Q: What does LDA give for a (100) surface slab of AuIn<sub>3</sub> (about 10 Å thick, with Cu for the outermost In) (remark: doubtful: the cells may differ in a second way, such as a distortion that only some of them made, so their differences needn't come from the stated change)?
A: The density of states within about 0.2 eV of the Fermi level is 0.481 states/eV per atom.

Q: What does r²SCAN give for the (10-10) surface of Zr6GaBi2 (P-62m) (19.9 Å film)?
A: The density of states within about 0.2 eV of the Fermi level is 0.715 states/eV per atom.

Q: What does HSEsol give for a (001) film of MgLa3Al (about 11 Å thick ({110} on the underlying tetragonal axes))?
A: The density of states within about 0.2 eV of the Fermi level is 0.724 states/eV per atom.

Q: What does GGA-PBEsol give for uranium oxyselenide (UOSe) (P4/nmm, No. 129) (remark: doubtful)?
A: The density of states within about 0.2 eV of the Fermi level is 2.232 states/eV per atom and the spin polarisation near the Fermi level is 97.06 %.

Task: estimate the r2SCAN+SOC result for the BaMg<sub>2</sub>Ag<sub>2</sub>Ga<sub>2</sub>(10-11) surface (R-3m, No. 166) (11.6 Å film) (remark: doubtful).
Answer: density of states within about 0.2 eV of the Fermi level 0.411 states/eV per atom

Q: What does HSE06 give for the (001) surface of Pd5Se4 (P21/c) (10.8 Å film)?
A: The density of states within about 0.2 eV of the Fermi level is 0.284 states/eV per atom.

Task: estimate the vdW-DF2 result for the (100) surface of Ba6Au2Al (Fmmm) (11.4 Å film).
Answer: density of states within about 0.2 eV of the Fermi level 1.040 states/eV per atom

Q: What does BEEF-vdW give for the CaAs(10-10) surface (P-62m, No. 189) (11.3 Å film)?
A: The density of states within about 0.2 eV of the Fermi level is 0.280 states/eV per atom.

Task: estimate the r²SCAN result for ZrNbNiP (P2<sub>1</sub>/m, No. 11).
Answer: density of states within about 0.2 eV of the Fermi level 0.740 states/eV per atom

Task: estimate the GGA-PBEsol result for a 2D sheet of NbSn<sub>2</sub>S<sub>6</sub> (R-3, No. 148) (2 layers).
Answer: density of states within about 0.2 eV of the Fermi level 0.223 states/eV per atom

Task: estimate the LDA result for a 2D sheet of HfSTe (Pm, No. 6) (2 layers).
Answer: density of states within about 0.2 eV of the Fermi level 0.137 states/eV per atom

Task: estimate the optPBE-vdW result for the (110) surface of Sc3PdO (Cmcm) (12.7 Å film).
Answer: density of states within about 0.2 eV of the Fermi level 0.886 states/eV per atom

Task: estimate the v2-sregTM result for the Nb<sub>2</sub>Ti<sub>3</sub>C<sub>5</sub>(100) surface (C2/m, No. 12) (17.8 Å film).
Answer: density of states within about 0.2 eV of the Fermi level 0.308 states/eV per atom

Q: What does HISS give for the (001) surface of Zr6N2O (Pnnm) (14.6 Å film)?
A: The density of states within about 0.2 eV of the Fermi level is 0.404 states/eV per atom.

Task: estimate the r²SCAN result for the TaCoAl<sub>2</sub>(110) surface (P4/mmm, No. 123) (8.0 Å film).
Answer: density of states within about 0.2 eV of the Fermi level 0.329 states/eV per atom, spin polarisation near the Fermi level 25.02 % and largest spin moment on one atom 1.282 μB

Task: estimate the r2SCAN+rVV10 result for the MgLa<sub>2</sub>Co<sub>2</sub>(010) surface (Immm, No. 71) (11.4 Å film).
Answer: density of states within about 0.2 eV of the Fermi level 0.801 states/eV per atom

Task: estimate the r²SCAN result for ScTiIrNi (F-43m, No. 216).
Answer: density of states within about 0.2 eV of the Fermi level 0.797 states/eV per atom and mean Fermi velocity 3.442 10⁵ m/s

Task: estimate the r2SCAN+D3(BJ) result for platinum ditelluride (PtTe<sub>2</sub>) (P6<sub>3</sub>mc, No. 186).
Answer: density of states within about 0.2 eV of the Fermi level 0.311 states/eV per atom

Q: What does HSE06 give for the Nb<sub>7</sub>Ir<sub>6</sub>(10-11) surface (R-3m, No. 166) (13.4 Å film)?
A: The density of states within about 0.2 eV of the Fermi level is 0.770 states/eV per atom.

Q: What does HSE06 give for a (100) surface slab of TaCoNi<sub>2</sub> (about 7 Å thick)?
A: The density of states within about 0.2 eV of the Fermi level is 0.555 states/eV per atom.

Q: What does optB88-vdW give for the FeSi-type PdAl(110) surface (6.9 Å film)?
A: The density of states within about 0.2 eV of the Fermi level is 0.440 states/eV per atom.

Q: What does r²SCAN give for the (010) surface of Ca6IrAg5 (Cmmm) (7.6 Å film) (remark: doubtful)?
A: The density of states within about 0.2 eV of the Fermi level is 0.527 states/eV per atom.

Task: estimate the r²SCAN result for the Co<sub>3</sub>Pt<sub>4</sub>Cu(110) surface (P4/mmm, No. 123) (5.7 Å film).
Answer: density of states within about 0.2 eV of the Fermi level 0.748 states/eV per atom, spin polarisation near the Fermi level -54.77 % and largest spin moment on one atom 2.294 μB

Q: What does GGA-PBEsol give for the Sc<sub>4</sub>TiIr<sub>5</sub>(110) surface (P4/mmm, No. 123) (6.5 Å film)?
A: The density of states within about 0.2 eV of the Fermi level is 0.672 states/eV per atom.

Task: estimate the GGA-PBEsol result for the (010) surface of ScCoTiSi2 (C2/m) (5.8 Å film).
Answer: density of states within about 0.2 eV of the Fermi level 1.063 states/eV per atom

Task: estimate the HSEsol result for CeAl<sub>2</sub>Ge<sub>2</sub> (P-3m1, No. 164).
Answer: density of states within about 0.2 eV of the Fermi level 0.687 states/eV per atom, spin polarisation near the Fermi level 66.38 % and largest spin moment on one atom 1.017 μB

Task: estimate the vdW-DF3-opt2 result for Hf<sub>2</sub>Ti<sub>4</sub>In<sub>2</sub>C (I4/mmm, No. 139).
Answer: density of states within about 0.2 eV of the Fermi level 1.096 states/eV per atom

Task: estimate the r2SCAN+D3(BJ)-ATM result for the Zr<sub>2</sub>Ti<sub>3</sub>Ge<sub>4</sub>(010) surface (P2<sub>1</sub>/c, No. 14) (13.8 Å film).
Answer: density of states within about 0.2 eV of the Fermi level 0.693 states/eV per atom

Task: estimate the SOGGA result for the Zr<sub>2</sub>Co<sub>2</sub>Al(100) surface (P4/mbm, No. 127) (13.7 Å film).
Answer: density of states within about 0.2 eV of the Fermi level 0.864 states/eV per atom

Task: estimate the GGA-PBEsol result for Pd<sub>3</sub>InSn (C2/m, No. 12).
Answer: density of states within about 0.2 eV of the Fermi level 0.308 states/eV per atom, shear modulus (Hill average) 32.11 GPa, Young's modulus (Hill average) 89.56 GPa, Poisson's ratio (Hill average) 0.395, longitudinal speed of sound in a polycrystal 4.111 km/s and transverse speed of sound in a polycrystal 1.716 km/s

Task: estimate the BEEF-vdW result for SrPt<sub>2</sub>ZnGe (I-4m2, No. 119).
Answer: density of states within about 0.2 eV of the Fermi level 0.519 states/eV per atom

Q: What does GGA-PBEsol give for the MgZrNi<sub>2</sub>(110) surface (Fm-3m, No. 225) (6.6 Å film)?
A: The density of states within about 0.2 eV of the Fermi level is 0.701 states/eV per atom.